DFT results

[PBEsol] Ru2SiGe [P21]: energy of formation = -0.50 eV/atom